Simulation summary

Al$_2$CS [No. 122] | DD-r2SCANH | calculated band gap 3.00 eV
RuP$_4$ [No. 20] | HSE06 hybrid DFT | calculated least direct gap 1.97 eV [measured: RuP4 (r, CdP4 type, P21/c): band gap = 0.38 eV (powder, 300 to 500 K, thermal gap, twice the resistivity activation energy, resistivity vs temperature)]
BeHg$_2$Te$_3$ [No. 36] | r2SCAN's bands fitted to HSE06's (with spin-orbit coupling) | band gap of the bands used, in HSE06 with spin-orbit coupling 0.93 eV
MoMg$_3$O$_6$ [No. 146] | Boltzmann equation in r2SCAN | share of the lattice thermal conductivity that is tunnelling between modes at 300 K by the Boltzmann equation in r2SCAN 6.99 % | ratio of the best direction's lattice thermal conductivity to the worst's at 300 K by the Boltzmann equation in r2SCAN 1.10 | lattice thermal conductivity in its worst direction at 300 K by the Boltzmann equation in r2SCAN 6.15 W/(m K) | mean width of the phonons, as a share of their frequency, in r2SCAN at 300 K 2.0 % | mean lattice thermal conductivity in r2SCAN at 300 K 6.55 W/(m K)